DFT results

When NiSn4 (P3_121) (at the lattice parameters of IrSn4) is calculated with PET-OMat-S (machine-learned potential), the bulk modulus is 53 GPa. We ran DFT (PBEsol) on TaTi2 (Fd-3m) and found that its bulk modulus is 137 GPa. We ran SevenNet-0 (machine-learned potential) on Ca2LaNbO6 (C2/m) and found that its bulk modulus is 121 GPa. When HfTa4MoSi4 (P4/m) is calculated with MACE-MPA-0 (machine-learned potential), the bulk modulus is 219 GPa.